Computed values

r2SCAN+rVV10 shifted to the HSE06 gap gives CuAsSe2 (Pnma) a calculated E<sub>onset</sub> − E<sub>g</sub> of 0.01 eV, an absorption threshold for vertical transitions at α = 10 μm⁻¹ of 1.28 eV, an α<sub>dir</sub>(589 nm) of 38 per μm and an ideal solar cell efficiency for a 0.5 μm thick absorber with direct absorption only of 30.1 %.
r2SCAN+rVV10 predicts that AgFr<sub>2</sub>Br<sub>4</sub> (I4/mmm) has a bulk resistivity times mean free path along the axis where the product is largest of 874 ×10⁻¹⁶ Ω m².
DFT-r2SCAN gives Pt<sub>2</sub>RhCo<sub>5</sub> (I4mm) a zz component of the Rh electric-field-gradient tensor in its principal axis system of 3.54 ×10²¹ V/m² and a quadrupole asymmetry parameter for rhodium of 0.00.
DFT-r2SCAN predicts that GaPtLu (Pnma) has a Bader partial charge averaged over Lu sites of 1.72 e, a Bader partial charge averaged over Pt sites of -1.84 e and a Bader partial charge averaged over Ga sites of 0.12 e.
DFT-r2SCAN predicts that ErSF (P4/nmm) has an electron effective mass in the ab plane of 0.30 m_0 and an electron effective mass along c of 0.92 m_0.
r2SCAN+rVV10 gives GaInTl<sub>2</sub>Br<sub>6</sub> (R-3) a splitting of the top two valence bands of 1.06 eV.
r2SCAN+rVV10 predicts that ReTeSeCl<sub>4</sub> (I-4) has a zz component of the Se electric-field-gradient tensor in its principal axis system of -9.21 ×10²¹ V/m² and a quadrupole asymmetry parameter for selenium of 0.32.
r2SCAN+U predicts that CaFeVP<sub>4</sub>O<sub>14</sub> (P1) has an effective density of states in the valence band at 300 K of 7.1e+20 cm⁻³, a ΔE to next VB (same spin) of 0.03 eV and an energy offset to the valence-band maximum of the other spin channel of 1.59 eV.